{"formula": "(0 0 1)-oriented monoclinic Ag2Au3Sn2 surface", "sg": "No. 12", "case": "12.7 Å thick film", "xc": "HSE06", "remark": "doubtful: it includes the strain energy of another functional's geometry", "surface formation energy [J/m²]": 0.73}
{"formula": "(0 0 1)-oriented monoclinic Au4Pd3Sc2 surface", "sg": "No. 12", "case": "8.0 Å thick film", "xc": "r2SCAN", "surface formation energy [J/m²]": 1.44}
{"formula": "Mg3La3PdIn2", "sg": "P-62m", "case": "(10-10) surface, 13.2 Å film", "xc": "MACE-MPA-0 (machine-learned potential)", "surface formation energy [J/m²]": 0.78}
{"formula": "(1 0 0)-oriented tetragonal CrP surface", "sg": "No. 109", "case": "10.5 Å thick film", "xc": "PBEsol", "remark": "doubtful", "surface formation energy [J/m²]": 2.63}
{"formula": "(1 0 0)-oriented orthorhombic AlMg2Pd5 surface", "sg": "No. 55", "case": "5.4 Å thick film", "xc": "r2SCAN", "surface formation energy [J/m²]": 1.62}
{"formula": "(1 1 0)-oriented tetragonal MgPd2Zr surface", "sg": "No. 123", "case": "6.8 Å thick film", "xc": "PET-OMAD-S (machine-learned potential)", "surface formation energy [J/m²]": 1.31}
{"formula": "(1 1 0)-oriented orthorhombic Co2Ga8Mn surface", "sg": "No. 65", "case": "6.4 Å thick film", "xc": "PET-OMat-S (machine-learned potential)", "surface formation energy [J/m²]": 0.98}
{"formula": "BaH2TeO2F4", "sg": "Pmn21", "case": "(100) surface, 4.1 Å film", "xc": "rMS-RPBEl", "remark": "doubtful: it includes the strain energy of another functional's geometry", "surface formation energy [J/m²]": 0.08}